DFT results

BaGeSi [Pmn21] by r²SCAN → average volume per atom 30 Å³ per atom
orthorhombic Li₄B₃C₅ [Pmm2, #25] by r²SCAN → average volume per atom 7 Å³ per atom